Calculated properties

| compound | case | functional | remark | result |
|---|---|---|---|---|
| 2H-aluminum nitride | H dopant on a N site (HN), atoms exchanged with reservoirs of the pure elements | r2SCAN with HSE06 band edges | not checked against measurements | formation energy for EF in the middle of the band gap 5.34 eV; lowest-formation-energy charge state at midgap 2 e |
| Cu2O(100) slab with 5.6 bridge-bonded OH per nm² (native Cu oxide model) | reaction [C4H9S]* + MoCl5 → Cl* + [C4H9S]MoCl4 at a full inhibitor layer of butanethiol (bound by BuSH + OH* → C4H9S* + H2O; 5.6 per nm²), less one molecule per cell,, simulation cell cross-section 1.43 nm² | optB88-vdW//r2SCAN+rVV10 | not checked against measurements | ΔE, separated reactants → separated products 0.23 eV |